DFT results

ZrTiVS$_{6}$ (Cm, no. 8)
functional: HSE06+D3(BJ)
cell volume per atom: 18.7 Å^3/atom

In3GaAs3Sb (P4/mmm)
functional: DFT (PBEsol)
R(589 nm): 71.89 %
589 nm refractive index: 3.743
imaginary part of the refractive index at 589 nm: 5.547
193 nm refractive index: 0.872
imaginary part of the refractive index at 193 nm: 2.214